Computed values

Calculations on an O atom (bonded to 2 In and 2 Ga; 2.66 Å from the defect) at an O vacancy holding one H (charge +1; as H on metal; the missing O was bonded to 1 In and 2 Ga; nearest metals Ga at 2.0 Å, In at 2.1 Å, Ga at 3.0 Å, Ga at 3.1 Å and Ga at 3.6 Å) in amorphous In-Ga oxide (In:Ga = 1:5) with HSE06 on r2SCAN geometries (remark: such values missed their lab check; a learned potential made the glass) yield a ¹⁷O QCC (C_Q) of -4.80 MHz.

With HSE06 on r2SCAN geometries, we obtain for an O atom (bonded to 2 Ga and 1 Zn; 1.95 Å from the defect) at an O vacancy holding two H (charge +2; as one H on metal and a hydroxyl; the missing O was bonded to 2 Ga and 1 Zn; nearest metals Ga at 1.8 Å, Ga at 1.9 Å, Zn at 2.6 Å, Zn at 3.2 Å and Ga at 3.4 Å) in amorphous In-Ga-Zn-O (In:Ga:Zn = 1:3:6) (remark: such values missed their lab check; a learned potential made the glass) a ¹⁷O QCC (C_Q) of 3.65 MHz.

With HSE06 on r2SCAN geometries, we obtain for an O atom (bonded to 1 In, 1 Ga and 1 Zn at 1.86 to 2.07 Å) in amorphous In-Ga-Zn-O (In:Ga:Zn = 4:1:1) (undefected host, quenched structure no. 7) (remark: such values missed their lab check; a learned potential made the glass) a ¹⁷O QCC (C_Q) of 5.10 MHz.

With LAK on r2SCAN geometries, we obtain for an O atom (bonded to 1 In and 2 Ga; 1.92 Å from the defect) at interstitial H (charge +1; as a hydroxyl; nearest metals Ga at 2.2 Å, In at 2.6 Å, In at 2.6 Å, In at 2.7 Å and In at 2.7 Å) in a-InGaO (In:Ga = 3:1) (remark: such values missed their lab check; a learned potential made the glass) a ¹⁷O QCC (C_Q) of 4.49 MHz.

With HSE06 on r2SCAN geometries, we obtain for an O atom (bonded to 1 In and 3 Zn; 2.95 Å from the defect) at an O vacancy (charge 0; the missing O was bonded to 1 In and 2 Zn; nearest metals Zn at 1.6 Å, Zn at 1.6 Å, In at 1.9 Å, Zn at 3.3 Å and Zn at 3.4 Å) in a-InZnO (In:Zn = 1:2) (remark: such values missed their lab check; a learned potential made the glass) a ¹⁷O QCC (C_Q) of -1.89 MHz.

With HSE06 on r2SCAN geometries, we obtain for an O atom (bonded to 1 In and 3 Zn at 1.90 to 2.08 Å) in a-InZnO (In:Zn = 1:5) (undefected host, quenched structure no. 6) (remark: such values missed their lab check; a learned potential made the glass) a ¹⁷O QCC (C_Q) of -2.81 MHz.

With HSE06 on r2SCAN geometries, we obtain for an O atom (bonded to 3 In and 1 Zn; 2.89 Å from the defect) at interstitial H (charge -1; as a hydroxyl; nearest metals In at 2.5 Å, In at 2.6 Å, In at 2.7 Å, In at 2.7 Å and In at 3.0 Å) in amorphous In-Ga-Zn-O (In:Ga:Zn = 10:1:1) (remark: such values missed their lab check; a learned potential made the glass; it may ionize in a larger cell; metals trap two of the electrons, and in HSE06 such forms are almost never as stable as charge +1; includes a lasting rearrangement of the glass) a ¹⁷O QCC (C_Q) of 3.53 MHz.

With HSE06 on r2SCAN geometries, we obtain for an O atom (bonded to 1 In, 1 Ga and 2 Zn at 1.87 to 2.31 Å) in amorphous In-Ga-Zn-O (In:Ga:Zn = 1:1:2) (undefected host, quenched structure no. 8) (remark: such values missed their lab check; a learned potential made the glass) a ¹⁷O QCC (C_Q) of 3.75 MHz.